Simulation summary

the reaction SiCH3* → CH3* + Si* on Mo(110) / harmonic transition-state theory on RPBE//rev-vdW-DF2 / base-10 logarithm of the forward reaction rate constant in s⁻¹ at 200 °C -3.0 / base-10 logarithm of the forward reaction rate constant in s⁻¹ at 300 °C -0.4 / base-10 logarithm of the forward reaction rate constant in s⁻¹ at 400 °C 1.5 / log10 of the reverse reaction rate per site in s⁻¹ at unit coverages and 300 °C 3.3
CH3NHCCH2* → CH2CNHCH2* + H* on Ru(0001) / harmonic transition-state theory on r²SCAN+rVV10//rev-vdW-DF2 (remark: the same calculation in rev-vdW-DF2 missed its lab check on barriers) / base-10 logarithm of the forward reaction rate constant in s⁻¹ at 200 °C 6.9 / base-10 logarithm of the forward reaction rate constant in s⁻¹ at 300 °C 7.9 / base-10 logarithm of the forward reaction rate constant in s⁻¹ at 400 °C 8.6 / log10 of the reverse reaction rate per site in s⁻¹ at unit coverages and 300 °C 5.0